ordered Ga0.5In0.5N (space group No. 115) by PET-OMat-S (machine-learned potential) => V/N 13.8 Å3/atom